compound, space group, functional, net magnetic moment μ [Bohr magnetons per atom]
tetragonal intermetallic TaNb4MoPt2, #115, r²SCAN+rVV10, 0.00